Calculated properties

## SiMe4 adsorbed on α-quartz SiO2(0001) with 9.7 geminal silanols per nm², coverage 0.70 per nm², intact
r2SCAN+rVV10 results
smallest interatomic distance between non-bonded adsorbate H and surface Si atoms: 3.10 Å